When reconstructed hydroxylated tetragonal SrTiO3(001) with SrO termination, μ2-OH bridging two Sr plus lattice OH, after adsorption of 3.3 HF/nm² (lateral cell area of 1.21 nm²) is calculated with r2SCAN+rVV10 (remark: from a provisional projection), the average F–Sr ICOHP of added F bonded to 2 Sr is -0.75 eV and the mean F-Sr bond order (ICOBI) for added F bonded to 2 Sr is 0.08.